First-principles data

reaction of YCl2(H2O)–OY(OH)2(H2O) (model compound for Y2O3) with HF and the H3O⁺ ion that cleaves the Y–O linkage in water, pathway with the new ligand coordinating to the metal first, 3 additional explicit waters, preformed etchant complex at 1 mol/L by LC-ωPBE-D3(BJ)/SMD//B3LYP-D4 (remark: this method missed its lab check; the metal has fewer neighbors than in many solids, so may react far more easily than its film; the metal may hold too few waters; ωB97M-V's barriers on metals are below measured ones; forms with a further bridge, which can be much lower, were left out) -> Gibbs free energy of activation ΔG‡ at 25 °C for the greatest climb from the reactants or any previously reached minimum 34.4 kJ/mol, lg(k/s⁻¹) per bond from Eyring theory at 25 °C and c(preassociated etchant) = 1 mol/L 6.8
aqueous H2O2/F⁻ oxidation of the edge Si(OH)2-Si bond on an H-terminated Si10 cage representing Si(100), 3 extra explicit H2O, preassociated etchant at 1 mol/L, multistep oxidation by ωB97M-V/C-PCM//B3LYP-D4 (remark: this method missed its lab check) -> Gibbs free energy of activation ΔG‡ at 25 °C for the greatest climb from the reactants or any previously reached minimum 58.2 kJ/mol, lg(k/s⁻¹) per bond from Eyring theory at 25 °C and c(preassociated etchant) = 1 mol/L 2.6
Ge-Si bond breaking by OH⁻(aq) in SiGe modeled as a GeH2(SiH3)-SiH3 cluster, direct mechanism with no adduct intermediate, 2 additional explicit waters, etchant concentration 1 mol/L by ωB97M-V/C-PCM//B3LYP-D4 (remark: this method missed its lab check; ωB97M-V's barriers for Ge and SiGe are far above those from measured etch rates) -> Gibbs free energy of activation ΔG‡ at 25 °C for the greatest climb from the reactants or any previously reached minimum 98.0 kJ/mol, common logarithm of the transition-state theory (TST) rate per bond per second in 1 molar etchant at 25 °C -4.4
bond-breaking attack by aqueous HF, with H3O⁺ present, on the Hf–O bond of the Hf-silicate model cluster Hf(OSiH3)2(OH)–OSiH3, 3 further explicit waters, etchant at 1 mol/L, its parts already together, a second alternative to the lowest path found, a path on which the metal first binds the new group by PBE0-D3(BJ)/SMD//B3LYP-D4 (remark: this method missed its lab check; the metal has fewer neighbors than in many solids, so may react far more easily than its film; the metal may hold too few waters; ωB97M-V's barriers on metals are below measured ones; forms with a further bridge, which can be much lower, were left out) -> Gibbs free energy of activation ΔG‡ at 25 °C for the greatest climb from the reactants or any previously reached minimum 37.2 kJ/mol